Simulation summary

When monoclinic Cr2Rh6Pt (C2/m, #12) is calculated with r²SCAN, the ⟨q_Bader⟩(Cr) is 1.03 e, the ⟨q_Bader⟩(Rh) is -0.24 e and the ⟨q_Bader⟩(Pt) is -0.63 e.